First-principles data

triclinic LaBi₈Fe₇(BO₃)₁₆ (space group P1̄) by r2SCAN+U -> theoretical density 5.86 g/cm³
orthorhombic cobalt(III) oxide (space group Fddd) by DFT-r2SCAN -> bulk modulus 193 GPa
tetragonal Cu₂MoTe₄ (space group I4̄2m) by r2SCANh -> calculated energy gap 0.99 eV
NaPbVO5 (space group C2/c) by r2SCAN+U -> theoretical density 5.35 g/cm³, E_compound − E_competing phases 18 meV/atom
monoclinic Tl₃CdBr₂Cl₃ (space group C2/m), (113)-oriented surface by r2SCAN+rVV10 -> E_surf 0.26 J/m^2
hexagonal Mg₃Zr₂S₅ (space group P6₃/mmc) by DFT-r2SCAN -> volume per atom 17.6 Å^3/atom
trigonal Ni₃InSn₄Sb (space group P3m1) by DFT-r2SCAN -> volume per atom 22.4 Å^3/atom
monoclinic Cu₂HgSiTe₃S (space group Cm) by r2SCAN+rVV10 -> E_f -0.20 eV per atom
IrPt3Si2 (space group Pmn21), (100) surface by DFT-r2SCAN -> E_surf 2.00 J/m^2
orthorhombic Sr₂Al₂O₅ (space group Ima2) by an estimate of Ce³⁺'s light (r2SCAN+U ΔSCF and a learned potential's force constants) -> estimated Stokes shift for trivalent cerium 0.79 eV, estimated bandwidth of each component of the Ce³⁺ emission doublet at 300 K 371 meV
orthorhombic Gd₂MgZrO₆ (space group Ibca) by DFT-HSE06 -> ε∞ 3.73, frequency of the lowest Γ-point optical mode 79 cm^-1, maximum phonon frequency ω_max at Γ (with NAC) 673 cm^-1
tetragonal MgSiSb₂ (space group I4̄2d) by a fit to the RPA's screening (on r2SCAN's bands) -> range-separation parameter 1.11 Å⁻¹